C6H12BO4N2Br (P1, No. 1)
functional: r²SCAN+rVV10
electron mass (at 4° from the normal to the ab plane): 3.0 m_e
electron mass (at 17° from the normal to the ac plane): 4.2 m_e
electron mass (at 4° from a): 11 m_e

V4RuRh4 (I4/mmm, No. 139)
functional: r2SCAN
resistivity times mean free path along worst axis: 16.6 ×10⁻¹⁶ Ω m²

Sr3CaNi (Pm-3m, No. 221)
functional: r2SCAN
formation energy: 0.1 eV per atom

NiCoSe4 (P2/m, No. 10)
functional: r²SCAN+rVV10
elastic constant (C11): 62.6 GPa
elastic constant (C12): 33.8 GPa
elastic constant (C13): 36.6 GPa
elastic constant (C22): 163 GPa
elastic constant (C23): 67.0 GPa
elastic constant (C33): 167 GPa